Simulation summary

r2SCAN+U run on ZnFe7O8 (zinc iron oxide) (P2/c) finished: formation energy from the elements = -1.45 eV per atom
DFT-r2SCAN run on La-Y compound LaY (Pmmn) finished: formation energy from the elements = 0.05 eV per atom
DFT-r2SCAN run on thortveitite-type dicalcium diarsenate (C2/m) finished: formation energy from the elements = -2.27 eV per atom
r2SCAN+rVV10 run on HgBeCl3 (mercury beryllium chloride) (P-1) finished: formation energy from the elements = -1.29 eV per atom
r2SCAN+rVV10 run on LaOBr2 (C2/m) finished: formation energy from the elements = -2.47 eV per atom
DFT-r2SCAN run on YNiZn (P-62m) finished: formation energy from the elements = -0.42 eV per atom
r2SCAN+rVV10 run on CaPdH2 (calcium palladium hydride) (P4/mmm) finished: formation energy from the elements = -0.61 eV per atom
DFT-r2SCAN run on CsHg(CO3)F (P-6) finished: formation energy from the elements = -1.60 eV per atom
r2SCAN+rVV10 run on Cs2LuAuI6 (cesium lutetium gold iodide) (Fm-3m) finished: formation energy from the elements = -1.28 eV per atom
r2SCAN+rVV10 run on Li9Al4 (C2/m) finished: formation energy from the elements = -0.15 eV per atom
DFT-HSE06 run on CaThN2 (calcium thorium nitride) (R-3m) finished: formation energy from the elements = -1.46 eV per atom
DFT-r2SCAN run on Rb3Co2H9 (rubidium cobalt hydride) (R3m) finished: formation energy from the elements = -0.22 eV per atom
DFT-r2SCAN run on Y2TcH6 (yttrium technetium hydride) (Fm-3m) finished: formation energy from the elements = -0.62 eV per atom
r2SCAN+rVV10 run on CaSnS2 (calcium tin sulfide) (R-3m) finished: formation energy from the elements = -1.41 eV per atom
rev-vdW-DF2 run on NH4In2I3 (P-42m) finished: formation energy from the elements = -0.44 eV per atom
DFT-PBEsol run on RuIrP (ruthenium iridium phosphide) (F-43m) finished: formation energy from the elements = -0.40 eV per atom
r2SCAN+rVV10 run on thallium monosulfide (R-3m) finished: formation energy from the elements = -0.33 eV per atom; vs observed: TlS (I4/mcm): formation enthalpy -52.72 kJ/mol (298 K)
DFT-HSE06 run on Ca3SnO (calcium tin oxide) (P6_3/mmc) finished: formation energy from the elements = -1.66 eV per atom
r2SCAN+rVV10 run on LuCo2SiC (Cmcm) finished: formation energy from the elements = -0.59 eV per atom
DFT-r2SCAN run on Ta-Nb compound Ta2Nb (I4/mmm) finished: formation energy from the elements = 0.00 eV per atom
r2SCAN+rVV10 run on BaNiSi (barium nickel silicide) (Pnma) finished: formation energy from the elements = -0.53 eV per atom
r2SCAN+rVV10 run on KH2Cl3 (Pmmn) finished: formation energy from the elements = -1.19 eV per atom
r2SCAN+rVV10 run on FeB-type HfB (Pnma) finished: formation energy from the elements = -0.81 eV per atom; vs observed: HfB (phase not stated): formation enthalpy -47 kcal/mol, or -1.02 eV/atom (298 K)
r2SCAN+rVV10 run on Cs-Pb-Bi compound Cs2PbBi2 (Ibam) finished: formation energy from the elements = -0.36 eV per atom